Calculated properties

At the LAK on r²SCAN geometries level, a Ga atom (bonded to 4 O at 1.82 to 1.88 Å) in amorphous phase of In-Ga-Zn-O with 5:1:6 cation stoichiometry (defect-free, quenched sample 4) (remark: such values missed their lab check; a learned potential made the glass) shows a ⁷¹Ga QCC (C_Q) of 25.5 MHz.
According to DFT (r2SCAN), a Ga atom (bonded to 5 O; 3.96 Å from the defect) at interstitial H (charge -1; as H on metal; nearest metals Ga at 1.7 Å, In at 2.0 Å, In at 2.7 Å, Ga at 3.0 Å and In at 3.6 Å) in amorphous In-Ga-O with In:Ga = 1:1 (remark: such values missed their lab check; a learned potential made the glass; usually not the lowest form at this charge) has a ⁷¹Ga QCC (C_Q) of 19.4 MHz and a quadrupolar asymmetry parameter η$_{Q}$ of 0.50.
According to DFT (r2SCAN), a Ga atom (bonded to 4 O; 3.28 Å from the defect) at interstitial H (charge +1; as a hydroxyl; nearest metals Zn at 2.3 Å, Ga at 2.4 Å, In at 2.5 Å, In at 2.8 Å and Zn at 3.0 Å) in a-InGaZnO$_{4}$ model prepared by cooling at 3 K/ps (remark: such values missed their lab check; a learned potential made the glass; includes a lasting rearrangement of the glass) has a ⁷¹Ga QCC (C_Q) of -14.0 MHz and a quadrupolar asymmetry parameter η$_{Q}$ of 0.86.
According to HSE06 on r²SCAN geometries, a Ga atom (neighbours O at 1.80, 1.84 and 1.86 Å; H at 1.60 Å; nearest metal In at 2.83 Å; 1.6 Å from the defect) at an O vacancy holding one H (charge +1; as H on metal; the missing O was bonded to 2 Ga and 1 Zn; nearest metals Ga at 1.7 Å, Ga at 1.9 Å, Zn at 2.0 Å, In at 3.2 Å and Zn at 3.4 Å) in amorphous phase of In-Ga-Zn-O with 1:1:2 cation stoichiometry (remark: such values missed their lab check; a learned potential made the glass) has a ⁷¹Ga QCC (C_Q) of 14.5 MHz and a quadrupolar asymmetry parameter η$_{Q}$ of 0.38.
At the DFT (r2SCAN) level, a Ga atom (bonded to 4 O; 3.71 Å from the defect) at interstitial H (charge -1; as H on metal; nearest metals In at 1.9 Å, In at 2.0 Å, Ga at 2.8 Å, Ga at 3.0 Å and In at 3.3 Å) in amorphous phase of In-Ga-Zn-O with 2:2:1 cation stoichiometry (remark: such values missed their lab check; a learned potential made the glass; usually not the lowest form at this charge) shows a ⁷¹Ga QCC (C_Q) of 20.1 MHz and a quadrupolar asymmetry parameter η$_{Q}$ of 0.32.
At the DFT (r2SCAN) level, a Ga atom (bonded to 4 O; 3.85 Å from the defect) at an O vacancy (charge 0; the missing O was bonded to 3 In and 1 Ga; nearest metals In at 1.3 Å, Ga at 2.0 Å, In at 2.4 Å, In at 2.5 Å and Zn at 3.1 Å) in amorphous In-Ga-Zn oxide (In:Ga:Zn = 1:2:1) (remark: such values missed their lab check; a learned potential made the glass) shows a ⁷¹Ga QCC (C_Q) of 12.9 MHz and a quadrupolar asymmetry parameter η$_{Q}$ of 0.67.
According to LAK on r²SCAN geometries, a Ga atom (bonded to 5 O; 3.48 Å from the defect) at interstitial H (charge -1; as a hydroxyl; nearest metals Ga at 2.3 Å, Zn at 2.4 Å, Ga at 2.5 Å, Ga at 2.6 Å and Ga at 2.7 Å) in amorphous Ga-Zn-O with Ga:Zn = 5:1 (remark: such values missed their lab check; a learned potential made the glass; metals trap two of the electrons, and in HSE06 such forms are almost never as stable as charge +1; includes a lasting rearrangement of the glass) has a ⁷¹Ga QCC (C_Q) of 12.1 MHz.
According to LAK on r²SCAN geometries, a Ga atom (bonded to 5 O; 3.50 Å from the defect) at interstitial H (charge -1; as H on metal; nearest metals Ga at 1.6 Å, Zn at 1.8 Å, Zn at 2.8 Å, Ga at 2.9 Å and Ga at 2.9 Å) in amorphous Ga-Zn-O with Ga:Zn = 1:2 (remark: such values missed their lab check; a learned potential made the glass; usually not the lowest form at this charge; the sign means little, as η is near 1) has a ⁷¹Ga QCC (C_Q) of -20.6 MHz.
According to DFT (r2SCAN), a Ga atom (bonded to 4 O; 2.61 Å from the defect) at an O vacancy holding one H (charge +1; as H on metal; the missing O was bonded to 3 Ga; nearest metals Ga at 1.8 Å, Ga at 1.8 Å, Ga at 2.6 Å, Ga at 3.1 Å and Ga at 3.4 Å) in amorphous Ga2O3 (remark: such values missed their lab check; a learned potential made the glass) has a ⁷¹Ga QCC (C_Q) of -27.7 MHz and a quadrupolar asymmetry parameter η$_{Q}$ of 0.87.
At the DFT (r2SCAN) level, a Ga atom (bonded to 5 O; 3.49 Å from the defect) at an O vacancy holding one H (charge +1; as H on metal; the missing O was bonded to 1 Ga and 3 Zn; nearest metals Ga at 1.7 Å, Zn at 2.1 Å, Zn at 2.1 Å, Zn at 2.3 Å and Ga at 3.0 Å) in amorphous phase of In-Ga-Zn-O with 1:3:2 cation stoichiometry (remark: such values missed their lab check; a learned potential made the glass) shows a ⁷¹Ga QCC (C_Q) of 24.3 MHz and a quadrupolar asymmetry parameter η$_{Q}$ of 0.38.